Calculations on the second transition state in the aqueous cleavage of the Si-O bond of SiH2(GeH3)-OH (a cluster model of SiGe) by water (3 further explicit waters, in pure water, associative path; at this point: Si-O breaks and 2 H transfers) with B3LYP-D4/C-PCM yield a Si–O(leaving group) distance of 1.861 Å and an imaginary frequency magnitude of 313 cm^-1.
With RPBE//rev-vdW-DF2, we obtain for the reaction Ni(iPr-amd)2* → Ni(iPr-amd)* + iPr-amd* on Ni/Si-terminated NiSi(111) precovered with 3.9 Cl per nm² (1.54 nm² cell, iPr-amd: N,N'-diisopropylacetamidinate) (remark: the saddle has no imaginary mode on a rigid slab; the layer rearranges into a higher form than its reference, and a lower one may exist; the search may have missed a lower arrangement of the layer) a transition-state level on the energy profile, with the gas-phase reactant as zero of 2.80 eV.
With HSE06 on r²SCAN geometries, we obtain for an In atom (bonded to 6 O; 3.99 Å from the defect) at an O vacancy (charge 0; the missing O was bonded to 1 In and 3 Zn; nearest metals In at 1.4 Å, Zn at 1.9 Å, Zn at 2.0 Å, Zn at 2.2 Å and Zn at 3.2 Å) in amorphous In-Ga-Zn oxide (In:Ga:Zn = 2:1:3) (remark: such values missed their lab check, which had only other elements; a learned potential made the glass) a QCC C_Q for In-115 of 135 MHz.
With r²SCAN on r²SCAN+rVV10 geometries, we obtain for an N atom (bonded to 2 C and Hf, and to Hf of the surface; one of 2 alike) of intact adsorbed Hf(NMe2)4 on hydroxylated monoclinic HfO2(001), with 7.6 bridging OH per nm² (coverage 0.95 per nm²) (remark: at best metastable, as a reacted form is lower) a N Bader charge (ground state) of -1.25 e, a Bader atomic charge q(N) in the core-hole final state, hole charge counted of -1.19 e, a gain in QTAIM electron population of the adsorbate due to the core hole (exaggerates the charge transfer) of 0.20 and a full span of initial-state N 1s XPS shifts within the set of like atoms (highest − lowest) of 0.11 eV.
Calculations on NO on the Al-terminated (110) surface of D0₂₃ ZrAl$_3$ with RPBE//rev-vdW-DF2 (remark: the same calculation in rev-vdW-DF2 missed its lab check; some starts fell apart, so it may be short-lived) yield a chemisorption or physisorption energy (negative if bound) of -2.23 eV and a formation energy relative to NH$_3$(g), H$_2$O(g) and H$_2$(g) of 1.86 eV.
With PBEsol (partly with r²SCAN force constants) + T-matrix and Boltzmann transport, we obtain for P on the Al site in aluminum antimonide (q = +1, S = 1/2, n$_{def}$ = 1 × 10²⁰ cm⁻³, no scattering by free electrons or holes) (remark: the same calculation in r2SCAN missed its lab check on dopants that give free carriers; the defect's scattering is probably a little low; leaves out scattering by the defect's spin or reorientation; from a small supercell, whose images affect the defect strongly) a mean phonon relaxation rate due to defect scattering at 0.5 THz of 0.16 ns⁻¹, a mean phonon relaxation rate due to defect scattering at 1 THz of 3.9 ns⁻¹, a mean phonon relaxation rate due to defect scattering at 1.5 THz of 63 ns⁻¹, a mean phonon relaxation rate due to defect scattering at 2 THz of 35 ns⁻¹ and a mean phonon relaxation rate due to defect scattering at 3 THz of 12 ns⁻¹.
Calculations on an oxygen divacancy (v$_\text{O}$–v$_\text{O}$) in ordered Hf$_{0.5}$Zr$_{0.5}$O$_2$ [Pc] (first O site with 2 Hf and 2 Zr neighbours (average 2.19 Å), second O site with 2 Hf and 2 Zr neighbours (average 2.19 Å), total moment 0 μB in the 0 charge state and 1 μB in the -1 state, 0 state in a metastable structure) with HISS (remark: one charge is never the lowest (negative U); the host also self-traps holes; such values missed their lab check) yield a spectral width of the emission at T = 0 K (h⁺ capture, initial q = -1) of 0.47 eV.
Calculations on a C atom (in C4H13N2OSn; bonded to 3 H and N; one of 4 alike) of the adsorbed product of the step O-Sn(NMe2)3* + H2O → O-Sn(NMe2)2(OH)* + HNMe2 (earlier: Sn(NMe2)4 binds at O-H and loses NMe2 as HNMe2) on hydroxylated wurtzite ZnO(0001), with 5.6 bridging OH per nm² (coverage 0.92 per nm²) with r²SCAN ΔSCF on r²SCAN+rVV10 geometries (remark: its lab check passed, but had no case like this; the slab has an unscreened polarization field; the slab's own field lowers the top's lines by roughly 0.2 eV against the substrate's; the product may have lower forms) yield a C 1s core-level binding energy (CLBE, from the surface's pre-adsorption vacuum level, aligned to one measured peak) of 288.73 eV.
With r2SCAN, we obtain for a free-standing (100) slab, 0.73 nm thick, of Pt-Al compound PtAl [P2$_1$3] (6 atomic planes, top and bottom both Al/Pt-terminated, each 0.92 Å from the next Al/Pt layer inward as cut, ordered overlayer of 4.2 Cl adatoms per nm² on the upper surface) a relaxed d_1,2 (top layer = 1) of 0.857 Å, a relaxed d_2,3 (top layer = 1) of 1.546 Å and a relaxed d_3,4 (top layer = 1) of 0.871 Å.
Calculations on gaseous SbCl2(NHtBu) (name: (tert-butylamido)dichloroantimony) with ωB97M-V without VV10//ωB97X-D3(BJ) (remark: not checked against measurements) yield an isotropic static electronic polarizability of 19.0 Å³.
With r²SCAN on HSE06 geometries, we obtain for B on Si's site next to Mg on Si's site in 4H-SiC [P63mc] (4H polytype, charge 0, spin 3/2, on the quasi-cubic site of Si and the quasi-cubic site of Si, about C1 symmetry, nucleus: C with 3 Si at 1.85 to 1.87 Å and 1 Mg at 2.12 Å, 3.52 Å from the atom with the most spin, mean of 2 alike) (remark: the ground state is unsure; in a test radical the isotropic part was over 25% off the all-electron value) a ¹³C isotropic hyperfine parameter a$_{iso}$ of 20.1 MHz and a b(¹³C) (where A∥ = a + 2b) of 12.7 MHz.
With PBEsol, we obtain for a lone Ti adatom at a step of W(110) whose edge runs along a close-packed row (remark: the same calculation in r2SCAN+rVV10 missed its lab check on barriers) an E$_a$ for hopping on the upper terrace of 0.496 eV, a migration barrier along the step bottom, by hopping of 0.587 eV, a step-edge crossing barrier for a downward hop, referenced to the adatom at the upper edge of 1.577 eV, an ES barrier for descent by hopping, E$_{saddle}$(step) − E$_{saddle}$(terrace) of 1.462 eV, an E$_{ex}$ for descent of the step (from the upper edge) of 1.538 eV and an excess energy of the exchange-descent transition state over the terrace-diffusion transition state of 1.424 eV.
With HISS, we obtain for C_i near SiO$_2$/4H-SiC on the polar (0001) and (0001̄) faces (model 3) (Si-face (0001) 4H-SiC/a-SiO$_2$ interface 1, 4.8 Å on the SiO$_2$ side, bonded to 1 O + 1 Si in the +2 state and to 1 O + 2 Si in the -2 state) (remark: one site in one model; includes a wider rearrangement of the stack; the defect moves or rebonds away from this site; its depth differs with its charge; the same calculation in HSE06 missed its lab check) an ε(+2/0) − E$_{VBM}$, 4H-SiC of 0.68 eV.
Calculations on the reaction MoH2Cp2* + O* → MoH2(Cp)* + cyclo[CH(O)CHCHCHCH]* on Mo(110) with rev-vdW-DF2 (remark: this method missed its lab check; an adsorbate's ring lies on the surface, and has nearly left its metal) yield an activation energy E$_a$ (reference: reactants adsorbed separately) of 2.57 eV.
With HSE06, we obtain for Sn on the Cd site in ordered Mg$_{0.75}$Cd$_{0.25}$Te [P$\bar{4}$3m] (atomically ordered alloy) a Sn–Te nearest-neighbour bond length for charge +1 of 2.90 Å and an off-center distance of the Sn dopant, charge state +1 of 0.02 Å.
With r²SCAN+rVV10, we obtain for a surface O atom (bonded to H and 2 Al, and to Co of the adsorbate; donating 2 H bonds to O; level with the adsorbate-free surface's top heavy atom) beside the adsorbed product of the step O-H* + CoCp(CO)2 → O-Co(CO)2* + CpH on hydroxylated α-Al$_2$O$_3$(0001) surface with 15.3 bridging OH groups per nm² (surface concentration Γ = 0.73 nm⁻²) (remark: the product may have lower forms) an oxygen–hydrogen bond length of 0.98 Å, a minimum O–Al bond length of 1.88 Å, a largest bonded O–Al distance of 1.98 Å, an O–Co bond length to the adsorbate of 1.97 Å and a shortest donated H-bond distance d(H···O) of 2.11 Å.
Calculations on the reaction Rh(acac)(cod)* + O* → Rh(acac)* + cyclo[CH(O)CH2CH2CHCHCH2CH2CH]* on Rh(100) (acac: acetylacetonate, cod: 1,5-cyclooctadiene) with optB88-vdW//rev-vdW-DF2 (remark: the same calculation in rev-vdW-DF2 missed its lab check; close to its periodic image, so may depend on the cell's size; only an estimate, as no saddle converged) yield an activation energy E$_a$ (reference: reactants adsorbed separately) of 2.17 eV.
Calculations on B$_\text{i}$ diffusion in tantalum metal [P4$_2$/mnm] (B in 5-fold Ta coordination at the rate-determining saddle point for three-dimensional diffusion) with r2SCAN yield a minimum B-Ta distance of 2.14 Å, a shortest distance from B to any Ta site of the undistorted host lattice of 1.78 Å and a jump length of B of 1.58 Å.
Calculations on a freestanding NW (wire axis ∥ [100], D = 0.83 nm) of Os-Al compound OsAl [Pm$\bar{3}$m] (12 atoms per unit cell, composition Al$_6$Os$_6$) with PBEsol on rescaled r²SCAN geometries (remark: this method missed its lab check on elements' work functions) yield a work function Φ of 4.35 eV.
Calculations on an O atom (bonded to 2 In, 1 Ga and 1 Zn; to 1 In, 2 Ga and 1 Zn without the defect; 2.05 Å from the defect) at an O vacancy with one H 6.8 Å away (charge +1; as H on metal; the missing O was bonded to 2 In, 1 Ga and 1 Zn; the metals nearest to the vacant site are Zn at 1.9 Å, In at 1.9 Å, Ga at 2.3 Å, In at 2.5 Å and In at 3.4 Å) in amorphous In-Ga-Zn oxide (In:Ga:Zn = 3:2:1) with LAK on r²SCAN geometries (remark: such values missed their lab check; a learned potential made the glass; includes a lasting rearrangement of the glass) yield a ¹⁷O C_Q of -1.70 MHz.
With r2SCAN, we obtain for C on O's site with added H near the interface of amorphous Al2O3 on β-Ga2O3(-201) (distance into β-Ga$_2$O$_3$ from interface 1: 0.8 Å) (remark: one site in one model; a metastable level in HSE06; the passivant doesn't stay bonded at the defect; includes a wider rearrangement of the stack; the same calculation in HSE06 missed its lab check) a (+4/+3) charge transition level above the VBM of β-Ga$_2$O$_3$ of 1.25 eV and a (+3/+2) charge transition level above the VBM of β-Ga$_2$O$_3$ of 2.77 eV.
Calculations on In_2 cluster on the clean TaC(100) surface (lowest total energy among the structures sampled, no cluster-surface reaction) with RPBE (remark: the same calculation in r2SCAN+rVV10 missed its lab check) yield an energy gain per atom on clustering of isolated adatoms (positive if clustering is favourable) of 0.24 eV, a ΔE for detaching one adatom to infinite separation on the surface of 0.48 eV and a cluster binding energy per atom with respect to atoms in vacuum (> 0 if bound) of 1.94 eV.
Calculations on an O atom (bonded to 4 Al at 1.79 to 2.27 Å; 3.5 Å from the defect's centre; 3.5 Å into the amorphous Al2O3 from the electrode's outer plane) at N on O's site (1.0 Å outside the electrode's outer plane) in a stack of Mo(110)/a-Al$_2$O$_3$/Mo(110) MIM structure with 6.2 added oxygen atoms per nm² with r²SCAN ΔSCF (remark: atoms' shifts narrowly missed their lab check; one small model of the interface; the stack has a lower, rebuilt form; includes a wider rearrangement of the stack; atoms move off their sites) yield an O 1s core-level shift relative to the same atom in the defect-free structure of -0.26 eV.
Calculations on an ordered monolayer of the phosphonic acid C4H11O3P (R-PO(OH)2 → RPO3H* + ½ H2, R = butyl) on bare Al(111) (3.63 molecules per nm², 1 per cell) with rev-vdW-DF2 (remark: not checked against measurements) yield a bare-surface work function Φ$_0$ of 4.25 eV.